{"compound": "NbW3", "space_group": "Immm", "method": "SevenNet-0 (machine-learned potential)", "Voigt–Reuss–Hill shear modulus [GPa]": 51.49, "Young's modulus (Voigt–Reuss–Hill average) [GPa]": 146.0, "νH": 0.418, "longitudinal wave speed cL in a polycrystal [km/s]": 4.760, "shear sound speed (polycrystalline) [km/s]": 1.788, "Debye temperature from elastic constants [K]": 236.8}
{"compound": "NaSc2BiO6", "space_group": "R3", "system": "at 4 GPa", "method": "HSE06+BSE", "binding energy E_bind of the lowest momentum-direct exciton [eV]": 0.908, "first bright exciton energy EX [eV]": 3.180, "index of refraction at 589 nm (excitons included)": 2.212}
{"compound": "CdI2-type SnSe2", "system": "+4.5% [11-20] uniaxial strain", "method": "rVV10", "remark": "without LO-TO splitting", "ω_max(Γ) [1/cm]": 210}
{"compound": "BeCdSn2SbAs3", "space_group": "Cm", "method": "HSE06", "E_f [eV/atom]": -0.2}
{"compound": "ordered AlP0.75As0.25", "space_group": "P-4m2", "system": "(001) plane strained biaxially by +2%", "method": "PBEsol on HSE06 bands with spin–orbit coupling", "mean mobility of electrons parallel to the strained plane at T = 300 K [cm²/Vs]": 706.5, "hole mobility at 300 K averaged over x, y and z [cm²/Vs]": 228.8, "out-of-plane hole mobility at 300 K (normal to the strain plane) [cm²/Vs]": 293.6}
{"compound": "SrCu2Te2", "space_group": "I4/mmm", "system": "-2.4% [100] uniaxial strain", "method": "HSE06", "minimum optical phonon frequency ω_min at the Γ point (imaginary modes negative) [1/cm]": 51.57}
{"compound": "ZrSnO4", "space_group": "I41/a", "method": "SevenNet-0 (machine-learned potential)", "E_f [eV/atom]": -2.5}
{"compound": "ordered LiCd0.5Zn0.5P", "space_group": "R3m", "method": "LDA", "computed lowest direct bandgap [eV]": 1.100}
{"compound": "ScAs3Se4Te2", "space_group": "Cm", "method": "r2SCAN+D3(BJ)", "remark": "without LO-TO splitting", "ω_max(Γ) [1/cm]": 276}
{"compound": "delafossite CuAlO2", "space_group": "R-3m", "method": "r2SCAN", "lattice thermal conductivity (κxx + κyy + κzz)/3 at 300 K [W/mK]": 65.29, "κph(300 K) perpendicular to the c axis [W/mK]": 58.89, "lattice thermal conductivity κL along c at 300 K [W/mK]": 78.08, "lattice thermal conductivity (κxx + κyy + κzz)/3 at 300 K with one isotope per element [W/mK]": 66.23, "experiment": "thermal conductivity 3.5 W/(m K) (delafossite, 298 K), thermal conductivity 3.5 W/(m K) (delafossite, 298 K, bulk material)"}
{"compound": "HfSi3C4", "space_group": "Amm2", "method": "PET-OMAD-S (machine-learned potential)", "bulk modulus B0 [GPa]": 184}
{"compound": "Ni2CuAl", "space_group": "P4/mmm", "method": "PBEsol", "orientation-averaged ρλ product [10⁻¹⁶ Ω m²]": 18.56, "bulk resistivity × MFP, basal plane [10⁻¹⁶ Ω m²]": 23.23, "ρ0λ along c [10⁻¹⁶ Ω m²]": 13.24, "νH": 0.292, "longitudinal wave speed cL in a polycrystal [km/s]": 6.339, "shear sound speed (polycrystalline) [km/s]": 3.437}